First-principles data

isolated slab of 10 cation layers cleaved from bulk rutile TiO₂ (P42/mnm) along the (001) plane, (2×2) cell, 4 NH₃(ads)/84 Å² on each side
functional: PBEsol on r2SCAN+rVV10 geometries
remark: not checked against measurements
specific surface energy (mean of both faces, relative to the crystal and free NH3 at 0 K): 0.49 J/m2
average adsorption energy E_ads per NH₃ molecule, referenced to the clean slab (negative if favourable): -1.082 eV

isolated slab with 4 metal-atom layers built from bulk non-polar Pbcn HfO₂ in the (100) orientation, hkl relative to a 4.9 Å × 5.7 Å × 5.2 Å cell, unpassivated
functional: one-shot HSE06 on r2SCAN+rVV10 orbitals and geometries
remark: not checked against measurements
specific surface energy (mean of both faces): 1.95 J/m2
energy with respect to the bulk monoclinic (P21/c) phase: 967.5 meV per cation
ΔE_bulk of the parent phase relative to the m-phase (P21/c): 65.4 meV per cation

Rh (Fm-3m), (553) surface, unreconstructed, vicinal to (111)
functional: RPBE on rescaled PBEsol geometries
remark: not checked against measurements
specific surface energy: 2.00 J/m2

freestanding Hf₀.₅Zr₀.₅O₂ membrane with (101) faces and 12 cation layers, derived from the polar oIII polymorph (Pca2_1), 1 O²⁻ per 74 Å² in excess on the positive surface with an equal deficit on the negative surface, 1×2 cell, Hf and Zr occupying alternate planes, polar along c
functional: r2SCAN+rVV10
remark: not checked against measurements
specific surface energy (mean of both faces): 2.07 J/m2
energy with respect to the bulk monoclinic (P21/c) phase: 434.5 meV per cation
ΔE_bulk of the parent phase relative to the m-phase (P21/c): 38.7 meV per cation
energy change relative to the bare film per pair of surface charges added (negative = favorable): -2.379 eV
vacuum level offset ΔE_vac (positive polar face minus negative polar face): 0.95 eV
shift in bulk-based ionization potential from the bare-slab value (averaged over both surfaces): 0.06 eV

freestanding ZrO₂ membrane with (110) faces and 8 cation layers, derived from the polar oIII polymorph (Pca2_1), c as the polar axis, uptake of 1 HCl per surface in a 37 Å² cell
functional: r2SCAN on r2SCAN+rVV10 geometries
remark: not checked against measurements
specific surface energy (mean of both faces, relative to the crystal and free HCl at 0 K): 0.54 J/m2
relative energy (references: bulk monoclinic P21/c and free HCl, 0 K): 205.4 meV per cation
ΔE_bulk of the parent phase relative to the m-phase (P21/c): 50.0 meV per cation
average adsorption energy E_ads per HCl molecule, referenced to the clean slab (negative if favourable): -2.593 eV

Rh₂Si (#62), (001) facet, outer planes as cut: Si/Rh/Rh/Si at depths of 0.0/0.3/1.3/1.6 Å, axes: 5.5 × 3.9 × 7.4 Å
functional: r2SCAN+rVV10//rev-vdW-DF2
remark: not checked against measurements
specific surface energy (at mid-range chemical potentials): 2.59 J/m2

WSi₂ (#139), (211) facet, outer planes as cut: W/Si/Si/W at depths of 0.0/0.5/0.9/1.4 Å, axes: 3.2 × 3.2 × 7.9 Å
functional: RPBE//rev-vdW-DF2
remark: not checked against measurements
specific surface energy (at mid-range chemical potentials): 2.90 J/m2

CuAl (C2/m), (100) surface, outer planes as cut: AlCu/Cu/Al/Al at depths of 0.0/1.1/1.2/1.5 Å, axes: 12.1 × 4.1 × 6.9 Å
functional: rev-vdW-DF2
remark: not checked against measurements
specific surface energy: 1.91 J/m2